DFT results

formula, system, functional, new chlorine–scandium bond length in the product [Å]
sixfold-coordinated site on ScF3(100), "ligand transfer F* + HCl → Cl* + HF, which hands Cl to a top Sc atom (originally bonded to 6 F), 1.62 nm^2 surface supercell", r2SCAN+rVV10, 2.31